DFT results

| crystal | space group | system | method | remark | result |
|---|---|---|---|---|---|
| Ca6S2OCl6 | P-31m | - | MACE-MPA-0+D3(BJ) (machine-learned potential) | - | formation enthalpy -2.57 eV atom⁻¹ |
| In2Al3P4Sb | R3m | (11-20) surface, 8.2 Å film | sX-LDA | - | electron affinity (EA) 4.19 eV |
| NaMnCl3 (sodium manganese trichloride) | R-3 | (0001) surface, t_film = 12.3 Å | HSE06 | - | electron affinity (EA) 2.92 eV |
| LaAu4Ga3 | P4/mmm | neutral Au_Ga center (8-fold site), supercell of 32 atoms | PBEsol | - | DOS within ~0.4 eV of EF 0.451 states/eV per atom |
| VCl2I | Amm2 | neutral I_Cl center (site 2 of 3), 32-atom supercell, referenced to the pure elements | r2SCAN+D3(BJ) | - | energy of formation 1.03 eV |
| H4Mn2P2SO9 | P1 | pair arrangement: intermediate | CHGNet 0.3.0 (machine-learned potential) | not the ground state | pair interaction energy (negative = attractive) 0.305 eV |
| HfTi5Ga6 | Immm | neutral Ti vacancy (site 1 of 3), 36-atom cell | PBEsol | - | DOS within ~0.4 eV of EF 0.743 states/eV per atom |
| Sc3As2S | P-3m1 | - | HSE06 | doubtful: it includes the strain energy of another functional's geometry | formation enthalpy -1.77 eV atom⁻¹ |
| TiTaC2 | P4mm | Hf_Ta center (site 3 of 3), 1 out of 12 | HSE06 | - | DOS within ~0.4 eV of EF 0.219 states/eV per atom |
| Ga9TeSe5S3 | P31m | pair arrangement: intermediate | GW (G0W0 from r2SCAN) | - | computed largest Eg near the Fermi energy 2.031 eV; computed E_LUMO − E_HOMO 2.031 eV |
| RuNiAl12 | Amm2 | neutral Al vacancy (next to 9 Al, 1 Ni and 1 Ru), 28-atom cell, from the pure elements | PBEsol | doubtful: a label or description may not fit the structure that was computed | energy of formation -0.05 eV |
| La2Ni2GeSi(11-20) | P-6m2 | t_film = 8.1 Å | r²SCAN | - | E_surf 1.39 J m⁻² |